{"compound": "BH2OC(CH3)(CHC(CH3)(O))* on Pt(111)", "method": "rev-vdW-DF2", "closest B(ads)–Pt(surf) contact [Å]": 2.37, "closest C(ads)–Pt(surf) contact [Å]": 2.19, "closest O(ads)–Pt(surf) contact [Å]": 2.09, "longest B–H bond in the adsorbed species [Å]": 1.21, "length of the B–O bond in the adsorbed state [Å]": 1.43, "longest O–C bond in the adsorbed species [Å]": 1.34}